| Crystal | Case | Functional | Remark | Result |
|---|---|---|---|---|
| non-crystalline GeSe₂ | reaction Ge-Se + HCl → Ge-Cl + H-Se of one molecule with one Ge-Se bond, reactant complex, one 2.4 Å Ge–Se bond chosen for a low-energy product, attacked Ge bonded to 4 Se, leaving Se bonded to 2 Ge at 79° to the reacting bond | r²SCAN+rVV10 | a learned potential made the glass | Bader effective charge of the Ge being attacked 0.99 e; QTAIM charge of the leaving Se atom -0.52 e; Bader charge of the molecule-derived Cl -0.36 e; Bader charge of the transferred hydrogen 0.32 e |
| non-crystalline GeSe | reaction Ge-Ge + NH3 → Ge-NH2 + H-Ge of one molecule with one Ge-Ge bond, at one 2.5 Å bond picked for a low transition state and for a low product, with the attacked Ge bonded to 3 Se and 1 Ge, and the leaving Ge to 4 Ge at angles of 82°, 107° and 112° to the bond, before the molecule comes | r²SCAN+rVV10 | a learned potential made the glass | Bader effective charge of the Ge being attacked 0.71 e; QTAIM charge of the leaving Ge atom 0.08 e |